SCAN gives VNb2WC4 (space group Pmm2, no. 25) (remark: doubtful: it includes the strain energy of another functional's geometry) a formation energy of -0.13 eV/atom.